Simulation summary

Compound, System, Functional, Remark, Result
a-Al₂O₃/a-In₃GaZn₂O₈ stack, "O vacancy with added 2 H (charge +4; 5.7 Å into the amorphous In3GaZn2O8 from the interface; nearest its centre are O at 1.4 Å, In at 1.8 Å and In at 2.1 Å) in a stack", PBEsol on HSE06 geometries, atoms' shifts narrowly missed their lab check; one small model of the interface; includes a wider rearrangement of the stack; the passivant doesn't stay bonded at the defect; the defect has rebonded away from its first site, "initial-state In 3d binding-energy shift caused by the defect (one atom 3.2 Å from the defect's centre) 1.21 eV; initial-state O 1s binding-energy shift caused by the defect (one atom 3.3 Å from the defect's centre) 1.13 eV; initial-state In 3d binding-energy shift caused by the defect (one atom 3.5 Å from the defect's centre) 1.39 eV; initial-state O 1s binding-energy shift caused by the defect (one atom 3.5 Å from the defect's centre) 1.89 eV; initial-state O 1s binding-energy shift caused by the defect (one atom 3.9 Å from the defect's centre, the lower in value of 2 sorts there) 0.86 eV; initial-state O 1s binding-energy shift caused by the defect (one atom 3.9 Å from the defect's centre, the higher in value of 2 sorts there) 1.29 eV"
amorphous HfO2 on amorphous In2O3, "O vacancy with added 2 F (charge 0; 0.8 Å into the amorphous In2O3 from the interface; nearest its centre are F at 1.1 Å, F at 1.4 Å and In at 1.8 Å) in a stack", PBEsol on HSE06 geometries, atoms' shifts narrowly missed their lab check; one small model of the interface, "initial-state In 3d binding-energy shift caused by the defect (one atom 3.7 Å from the defect's centre) -0.25 eV; initial-state O 1s binding-energy shift caused by the defect (one atom 3.8 Å from the defect's centre, the lower in value of 2 sorts there) -0.08 eV; initial-state O 1s binding-energy shift caused by the defect (one atom 3.8 Å from the defect's centre, the higher in value of 2 sorts there) 0.02 eV; initial-state O 1s binding-energy shift caused by the defect (one atom 3.9 Å from the defect's centre) -0.09 eV; initial-state O 1s binding-energy shift caused by the defect (one atom 4.0 Å from the defect's centre) -0.59 eV; initial-state In 3d binding-energy shift caused by the defect (one atom 4.3 Å from the defect's centre) -0.05 eV"
Al₂O₃ film on the As-terminated In₀.₅Ga₀.₅As(001) substrate, "O on As's site with added H (charge +2; 3.0 Å into the In0.5Ga0.5As from the interface; nearest its centre are H at 0.5 Å, O at 0.5 Å and Ga at 2.1 Å) in a stack", PBEsol on HSE06 geometries, atoms' shifts narrowly missed their lab check; one small model of the interface; the alloy is an ordered stand-in, initial-state In 3d binding-energy shift caused by the defect (one atom 3.9 Å from the defect's centre) 0.35 eV; initial-state As 3d binding-energy shift caused by the defect (mean over 3 atoms 4.0 Å from the defect's centre) 0.31 eV; initial-state Ga 2p binding-energy shift caused by the defect (one atom 4.1 Å from the defect's centre) 0.31 eV; initial-state In 3d binding-energy shift caused by the defect (one atom 4.2 Å from the defect's centre) 0.72 eV; initial-state O 1s binding-energy shift caused by the defect (one atom 4.2 Å from the defect's centre) 0.28 eV; initial-state Al 2p binding-energy shift caused by the defect (one atom 4.4 Å from the defect's centre) 0.24 eV